DFT results

Crystal; Symmetry; Case; Functional; Full width at half maximum of the emission band at 300 K for electron capture at charge 0 [eV]
triclinic Ag2W2O7; P-1, no. 2; N on the O site (N_{O}), Wyck. 2i, x/a = 0.11, y/b = 0.14, z/c = 1.0; r2SCAN with HSE06 band edges; 0.35